Nb2AsP [Imm2] was studied in GGA-PBE (remark: doubtful), where its density of states within about 0.2 eV of the Fermi level equals 0.175 states/eV per atom and its mean Fermi velocity equals 3.100 10⁵ m/s.
Within revPBE, the rock-salt hafnium nitride(001) surface [Fm-3m, #225] (11.3 Å film) is found to have a density of states within about 0.2 eV of the Fermi level of 0.292 states/eV per atom.
A (100) film of HfSi (about 14 Å thick, with Zr for the outermost Hf) was studied in r²SCAN, where its density of states within about 0.2 eV of the Fermi level equals 0.476 states/eV per atom.
Within GGA-PBEsol, the strontium disilicide(11-20) surface [P-3m1, #164] (7.9 Å film) (remark: doubtful) is found to have a density of states within about 0.2 eV of the Fermi level of 0.338 states/eV per atom.
the PtPdGe₂(010) surface [Pmn2₁, #31] (11.4 Å film) was studied in GGA-PBE, where its density of states within about 0.2 eV of the Fermi level equals 0.353 states/eV per atom.
Within GGA-PBE, the CoNiSi₄(11-20) surface [R-3m, #166] (7.5 Å film) is found to have a density of states within about 0.2 eV of the Fermi level of 0.392 states/eV per atom.
Within GGA-PBE, the WC-type vanadium nitride(11-20) surface [P-6m2, #187] (8.2 Å film) is found to have a density of states within about 0.2 eV of the Fermi level of 0.650 states/eV per atom.
the RuCuAl₄(100) surface [P4/nmm, #129] (8.3 Å film) was studied in WC, where its density of states within about 0.2 eV of the Fermi level equals 0.392 states/eV per atom.
AgCuIn₄ [I422, #97] was studied in PBE+D3(BJ), where its density of states within about 0.2 eV of the Fermi level equals 0.379 states/eV per atom.
4H-Ag [P63/mmc] was studied in r²SCAN, where its density of states within about 0.2 eV of the Fermi level equals 0.261 states/eV per atom and its mean Fermi velocity equals 14.40 10⁵ m/s.
Within GGA-PBEsol, the MnCoAl₂(110) surface [P4/mmm, #123] (7.9 Å film) is found to have a density of states within about 0.2 eV of the Fermi level of 0.814 states/eV per atom, a spin polarisation near the Fermi level of -7.88 % and a largest spin moment on one atom of 2.761 μB.
the hcp technetium(10-10) surface [P6₃/mmc, #194] (4.7 Å film) was studied in vdW-DF, where its density of states within about 0.2 eV of the Fermi level equals 1.292 states/eV per atom.